First-principles data

Calculations on Rb₂AuH₅ (space group #107) with DFT (LDA) yield a theoretical E_gap of 1.51 eV. With hybrid DFT (HSE06), we obtain for Ti₂TaAl₃ (space group #65) a theoretical E_gap of 0.00 eV. With DFT-PBEsol, we obtain for RhAuSn₂ (space group #164) a theoretical E_gap of 0.00 eV. With hybrid DFT (HSE06), we obtain for SrPd2Sn2 (space group I4/mmm) a theoretical E_gap of 0.00 eV. Calculations on L12 Pd3Sn (space group Pm-3m) (+3% biaxial strain in the (110) plane) with rSCAN yield a theoretical E_gap of 0.00 eV. With DFT (r2SCAN), we obtain for RhPtAl₂ (space group #47) a theoretical E_gap of 0.00 eV. Calculations on GeSi₂ (space group #141) with hybrid DFT (HSE06) yield a theoretical E_gap of 1.08 eV. Calculations on NbP₂ (space group #71) with HSEsol yield a theoretical E_gap of 0.00 eV. With MS-PBEl, we obtain for CaLaZr₂O₆ (space group #155) (on the lattice of CaLaTi2O6) a theoretical E_gap of 0.00 eV. With HISS, we obtain for In₃AlNSb₃ (space group #38) a theoretical E_gap of 0.00 eV. Calculations on BaBi₂Al₂O₇ (space group #155) with DFT (LDA) yield a theoretical E_gap of 3.44 eV. With GW (G0W0@HSE06), we obtain for Mo3TeS2Se3 (space group Cm) a theoretical E_gap of 1.35 eV.